Relaxed structures from a DFT study of the aqueous cleavage of the Ga-O bond of GaF2(H2O)-OGa(OH)2(H2O) (a cluster model of Ga2O3) by HCl; 3 further explicit waters, its parts already together

They can include metastable forms and fragments. Learned potentials proposed many of the starting structures.

An intermediate (1 Cl, 2 F, 2 Ga, 13 H and 8 O atoms, singlet), relaxed in B3LYP-D4 in a continuum of water:
26
pbc="F F F"
O -0.749 -2.033 2.723
Ga -0.602 -1.234 1.075
O -1.398 -1.755 -0.538
O -2.229 -0.04 1.55
O 0.488 0.304 0.736
Ga 1.252 0.903 -1.029
O -2.394 1.964 -0.136
F 0.109 2.409 -0.856
F 2.327 -0.68 -0.972
Cl 2.284 1.702 -2.932
O 1.111 -2.328 0.557
O -0.188 -0.09 -2.089
O 2.686 1.905 0.155
H -0.021 -2.653 2.871
H -2.352 -1.586 -0.543
H -2.218 0.321 2.451
H -2.328 0.745 0.921
H -2.891 1.712 -0.929
H -1.47 2.137 -0.45
H 0.105 1.085 1.164
H 0.912 -3.165 0.107
H 1.662 -1.784 -0.079
H 0.168 -0.553 -2.864
H -0.713 -0.784 -1.548
H 3.524 2.08 -0.308
H 2.924 1.419 0.964

The reactants' complex (1 Cl, 2 F, 2 Ga, 13 H and 8 O atoms, singlet), relaxed in B3LYP-D4 in a continuum of water:
26
pbc="F F F"
O 2.234 0.413 -0.969
Ga 0.977 -0.926 -1.291
O 1.079 -2.405 -2.368
O 1.857 -2.035 0.243
O -0.56 -0.595 -0.187
Ga -0.977 1.142 0.66
O -2.978 0.665 0.357
F -1.566 2.634 1.587
F -0.859 1.998 -1.022
Cl 1.762 -0.721 3.058
O 0.066 0.303 -2.744
O 0.988 1.529 1.017
O -1.107 0.071 2.426
H 2.32 1.015 -1.723
H 0.709 -2.236 -3.247
H 1.822 -1.626 1.149
H 1.505 -2.935 0.342
H -3.147 0.146 -0.448
H -3.564 1.44 0.307
H -0.739 -1.335 0.414
H -0.36 1.042 -2.226
H -0.65 -0.132 -3.235
H 1.552 1.212 0.233
H 1.329 0.99 1.772
H -0.224 -0.268 2.747
H -1.468 0.612 3.149
